Simulation summary

Mg2Te7Zn5 in I-4m2 by DFT-r2SCAN => formation energy -0.70 eV/atom
AgInP2Se6 in P-31c, gap: G0W0, wavelength: 475, thickness: 500 by r2SCAN+rVV10 with independent particles and G0W0's gap, at long wavelengths => index of refraction n(λ → ∞) at the independent-particle level 2.80, static birefringence Δn (IPA) 0.350
AgCsTe in I4/mmm by r2SCAN+rVV10 => theoretical Eg 1.30 eV
B2BaGeO6 in R-3 by DFT-PBE => formation energy -2.35 eV/atom